When reacted SiF4 (split into CH3F3Si (with CH3 from the slab, with no bond to the surface) and F (on Si)) on α-cristobalite SiO2(101) slab terminated by 2.4 Me3SiO and 2.4 OH groups per nm² of surface (adsorbed at a surface density of 0.61 × 10¹⁴ per cm²) is calculated with r2SCAN on r2SCAN+rVV10 geometries (remark: one of several forms of this termination; other products may be lower), the shift of the vacuum level by the adsorbate (relative to the adsorbate-free surface) is 0.17 eV. When the adsorbed product of the step O-H* + Si(OEt)4 → O-Si(OEt)3* + EtOH on hydroxylated monoclinic HfO2(-111), with 2.3 terminal OH and 2.3 bridging OH per nm² (coverage 0.76 per nm²) is calculated with r2SCAN on r2SCAN+rVV10 geometries (remark: the product may have lower forms), the shift of the vacuum level by the adsorbate (relative to the adsorbate-free surface) is -0.39 eV.